We ran RPBE on N at a vacancy of Au near Au on Al's site in cubic Al2Au in Fm-3m, no. 225 (remark: not checked against measurements) and found that its formation energy relative to that of interstitial N next to a vacancy of Al is -0.64 eV.
When Au on Ge's site in diamond-cubic Ge in Fd-3m (in its lowest form at each charge) is calculated with DD-r2SCAN (remark: the spin is unsure), the lowest principal value of the defect elastic dipole, q = -1, Fermi energy at the valence-band maximum (expansion positive) is -6.2 eV, the intermediate principal value of the force dipole tensor (elastic dipole, positive for dilation of the crystal) in the -1 charge state, EF at the valence band top is 5.9 eV and the maximum principal elastic dipole, charge -1, EF − E_VBM = 0 (positive for expansion) is 5.9 eV.
When the transition state in the aqueous cleavage of the Sn-O bond of SnF3-OSi(OH)3 (a cluster model of a silicate of Sn) by water (3 further explicit waters, in pure water, hydrolysis; at this point: Sn-O breaks) is calculated with ωB97M-V/SMD//B3LYP-D4, the Sn–O(leaving group) Wiberg bond index is 0.16, the IAO atomic charge at the Sn centre is 2.07 e and the IAO partial charge of the leaving oxygen atom is -0.89 e.
When an O atom (neighbours Ga at 1.83 Å (which has 4 O), Ga at 1.89 Å (4 O), Ga at 1.94 Å (5 O)) in am-Ga2O3 (defect-free, melt-quenched sample 6) is calculated with LAK ΔSCF on r2SCAN geometries (remark: not checked against measurements; a learned potential made the glass), the oxygen 1s core-level binding energy minus its mean value in the film without defects is 0.46 eV.